Compound; Space group; Functional; Remark; Average volume per atom [A^3/atom]
VZn2CdGa3; #12; HSEsol; -; 16.3
CsTlTaCl6; #156; GGA-PBEsol; -; 28.2
Cd3Hg2S5; #44; GGA-PBEsol; -; 25.1
Ga3Al2P4Sb; #5; GGA-PBEsol; -; 21.8
TeAsCl; #156; PET-MAD-S 1.6+D3(BJ) (machine-learned potential); -; 26.7
K2TlBr3; #71; r²SCAN; -; 36.5
Zr2Nb2Fe4As3P; #6; r²SCAN; -; 14.1
Pt6Cu3NiAl6; #107; PET-OMat-S (machine-learned potential); -; 14.4
Sr2InSn; #11; MACE-MPA-0 (machine-learned potential); -; 35.8
ZrTiGe; #189; GGA-PBEsol; -; 18.2
MoPdSe4; P21/c; HSE; doubtful: a missing or small moment may come from starting with too little spin, or none; 19.2
VMoN; #129; PET-OMat-S (machine-learned potential); -; 11.2
SrPtSn3; Fmm2; GGA-PBEsol; -; 25.8
Ge2Te3; P-31m; r²SCAN+rVV10; -; 29.5
Fe13Ir3; P4/mmm; HSE; -; 12.9
Ti2TaGe2; #127; HSE; -; 15.9